Simulation summary

| formula | space group | system | method | remark | result |
|---|---|---|---|---|---|
| Ga₄InPt₃La₂ | P4̄m2, no. 115 | - | BEEF-vdW | - | density of states within about 0.4 eV of the Fermi level 0.582 states/eV per atom |
| Ti5Ta3C4 | Cm | neutral Ta vacancy (site 1 of 3), 24-atom cell | HSE06 | - | density of states within about 0.4 eV of the Fermi level 0.405 states/eV per atom |
| ScCoGa3 | Pm-3m | neutral Sc-on-Ga antisite (14-fold site), 30-atom cell | HSE06 | - | density of states within about 0.4 eV of the Fermi level 0.354 states/eV per atom |
| CoMg4 | Pm-3m | - | mBEEF | - | density of states within about 0.4 eV of the Fermi level 0.528 states/eV per atom |
| W₂NbS₃Te₂Se | Cm, no. 8 | - | HSEsol | - | density of states within about 0.4 eV of the Fermi level 0.247 states/eV per atom |
| InPdPt | C2/m, no. 12 | neutral point defect v_{Pt} (next to 4 In, 6 Pd and 2 Pt), 36-site supercell | HSE12 | - | density of states within about 0.4 eV of the Fermi level 0.226 states/eV per atom |
| TiHf₂Se₂Te₄ | - | neutral point defect v_{Te} (next to 1 Hf and 2 Ti) in a sheet, 27-site supercell | LDA | - | density of states within about 0.4 eV of the Fermi level 0.431 states/eV per atom |
| AgAu₆ | P4/mmm, no. 123 | point defect Pt_{Au} (12-fold site), 1/24 substitution | GGA-PBEsol | - | density of states within about 0.4 eV of the Fermi level 0.289 states/eV per atom |
| Ni₅Cu₃Ru | Imm2, no. 44 | - | HSE06 | doubtful: the cell isn't fully relaxed | density of states within about 0.4 eV of the Fermi level 0.373 states/eV per atom; spin polarisation near the Fermi level -37.17 %; largest spin moment on one atom 1.650 μB; energy of mixing from RuNi8 and RuCu8 in the I4/mmm structure 34.21 meV/atom |
| TaTiCrC₃ | Cm, no. 8 | - | r²SCAN | doubtful | density of states within about 0.4 eV of the Fermi level 0.229 states/eV per atom; largest spin moment on one atom 2.072 μB |
| MnCr₃Hf₂ | R3̄m, no. 166 | - | HISS | - | density of states within about 0.4 eV of the Fermi level 0.370 states/eV per atom |
| LaCu3Ga4 | P4/mmm | neutral Ga-on-Cu antisite (8-fold site), 32-atom cell | GGA-PBEsol | - | density of states within about 0.4 eV of the Fermi level 0.445 states/eV per atom |
| anti-ThCr2Si2-type BiLa₂O₂ | - | neutral point defect v_{Bi}, 25-site supercell | LAK | - | density of states within about 0.4 eV of the Fermi level 0.216 states/eV per atom |
| Ir8Al7Co | Fd-3m | far pair | r²SCAN | - | density of states within about 0.4 eV of the Fermi level 0.173 states/eV per atom; spin polarisation near the Fermi level 0.03 %; net spin moment of the cell 4.904 μB; largest spin moment on one atom 2.049 μB |
| TiZrCSe | P6₃mc, no. 186 | neutral point defect Ti_{Zr}, 32-site supercell | r²SCAN | - | density of states within about 0.4 eV of the Fermi level 0.296 states/eV per atom |
| Ruddlesden–Popper Cr₃Sr₄O₁₀ | - | point defect N_{O} (site 2 of 4), doped with 5% nitrogen | r²SCAN | not the ground state | density of states within about 0.4 eV of the Fermi level 0.343 states/eV per atom; largest spin moment on one atom 1.935 μB |
| Np₃YH₈ | Pm3̄m, no. 221 | - | r²SCAN | doubtful: the cells may be in different spin or electronic states, so their differences needn't come from the stated change | density of states within about 0.4 eV of the Fermi level 0.493 states/eV per atom; spin polarisation near the Fermi level 46.39 %; largest spin moment on one atom 3.363 μB; energy of mixing from NpH2 and YH2 in the Fm-3m structure -38.27 meV/atom |
| In₂Pd₄La | I4/mmm, no. 139 | - | vdW-DF2 | - | density of states within about 0.4 eV of the Fermi level 0.448 states/eV per atom |
| Al₃Rh₂ | P3̄m1, no. 164 | - | r²SCAN+SOC | - | density of states within about 0.4 eV of the Fermi level 0.477 states/eV per atom |
| NbTaCr₂C₄ | R3̄m, no. 166 | point defect Hf_{Nb}, 1/4 substitution | GGA-PBEsol | - | density of states within about 0.4 eV of the Fermi level 0.524 states/eV per atom; spin polarisation near the Fermi level 27.64 %; largest spin moment on one atom 1.204 μB |
| La₆Ge₃I₅ | P1̄, no. 2 | neutral point defect v_{La} (next to 4 Ge and 2 I), 28-site supercell | r²SCAN | - | density of states within about 0.4 eV of the Fermi level 0.358 states/eV per atom |
| Sn₂PtIrMg₄ | P6̄m2, no. 187 | - | HSE06 | - | density of states within about 0.4 eV of the Fermi level 0.170 states/eV per atom |
| InWBa₂O₆ | Fm3̄m, no. 225 | point defect Cs_{Ba}, 1/8 substitution | r²SCAN | - | density of states within about 0.4 eV of the Fermi level 0.550 states/eV per atom |
| ZnNiRhHf | I4̄m2, no. 119 | point defect Zr_{Hf}, 1/8 substitution | rVV10 | - | density of states within about 0.4 eV of the Fermi level 0.407 states/eV per atom |